DFT results

Within RPBE, the (101) surface of TiCoSi [Pnma] (remark: on (101), N next to Ti, H to Co and Ti) is found to have a dissociation barrier of adsorbed NH3 (RPBE) of 0.63 eV and a RPBE energy of the NH3 dissociation transition state relative to the gas-phase molecule and clean surface of -0.283 eV.
The (100) surface plane of TmCoC2 (thulium cobalt carbide) [Amm2] was studied in RPBE (remark: on (100), nearest to Co and Tm), where its dissociation barrier of adsorbed NH3 (RPBE) equals 0.70 eV, its RPBE energy of the NH3 dissociation transition state relative to the gas-phase molecule and clean surface equals -0.19 eV and its E_ads(dissociated NH3, adjacent fragments, RPBE) equals -1.15 eV.
The (001) surface plane of Hf3ZrO (hafnium zirconium oxide) [C2/m] was studied in RPBE (remark: on (001), next to Hf), where its dissociation barrier of adsorbed NH3 (RPBE) equals 0.65 eV and its RPBE energy of the NH3 dissociation transition state relative to the gas-phase molecule and clean surface equals -0.083 eV.